We ran r2SCAN meta-GGA on Ca7RhN6 (space group No. 72) and found that its V/N is 16.0 Å3/atom.
We ran r2SCAN+rVV10 on Tl8TeI3Cl3 (space group No. 166) and found that its V/N is 38.1 Å3/atom.
When K3MnRh3S8 (space group No. 166) is calculated with r2SCAN meta-GGA, the V/N is 21.1 Å3/atom.
When LaRuSiN (space group No. 129) is calculated with r2SCAN meta-GGA, the V/N is 16.6 Å3/atom.
When LiZn2InS4 (space group No. 121) is calculated with r2SCAN meta-GGA, the V/N is 21.0 Å3/atom.
We ran r2SCAN+rVV10 on SrMg3Br8 (space group No. 166) and found that its V/N is 29.2 Å3/atom.
We ran r2SCAN+rVV10 on Cs3Dy3PaS8 (space group No. 166) and found that its V/N is 30.5 Å3/atom.
We ran r2SCAN meta-GGA on Hf4MoGe3 (space group No. 140) and found that its V/N is 17.9 Å3/atom.
We ran r2SCAN meta-GGA on MnCo4Zn (space group No. 12) and found that its V/N is 11.7 Å3/atom.
When BaCrF5 (space group No. 15) is calculated with r2SCAN+U, the V/N is 17.5 Å3/atom.
We ran r2SCAN meta-GGA on TaMnAl (space group No. 74) and found that its V/N is 15.0 Å3/atom.
When K2BiSi3O9 (space group No. 146) is calculated with r2SCAN meta-GGA, the V/N is 15.8 Å3/atom.
When KZnPS4 (space group P21/m) is calculated with r2SCAN+rVV10, the V/N is 24.1 Å3/atom.
When Sr2CaNpO6 (space group No. 14) is calculated with r2SCAN meta-GGA, the V/N is 15.1 Å3/atom.
When CuZn2TeO6 (space group No. 14) is calculated with r2SCAN+U, the V/N is 10.7 Å3/atom.
We ran r2SCAN meta-GGA on Cd4Al6O12Se (space group No. 217) and found that its V/N is 15.3 Å3/atom.
We ran r2SCAN+rVV10 on AcPuN2I (space group No. 11) and found that its V/N is 25.1 Å3/atom.
When Li3MnU2Se6 (space group No. 12) is calculated with r2SCAN meta-GGA, the V/N is 22.9 Å3/atom.
We ran r2SCAN meta-GGA on LiBaNpF8 (space group No. 82) and found that its V/N is 15.7 Å3/atom.
We ran r2SCAN meta-GGA on Nb2V4Zn3C3 (space group No. 15) and found that its V/N is 12.3 Å3/atom.
When La2PtSn3 (space group Pmm2) is calculated with r2SCAN meta-GGA, the V/N is 27.9 Å3/atom.
When K3Pu2VS6 (space group No. 12) is calculated with r2SCAN meta-GGA, the V/N is 25.0 Å3/atom.
When CaPtGa3 (space group No. 63) is calculated with r2SCAN meta-GGA, the V/N is 19.0 Å3/atom.
We ran r2SCAN meta-GGA on VMoPt4 (space group No. 47) and found that its V/N is 14.8 Å3/atom.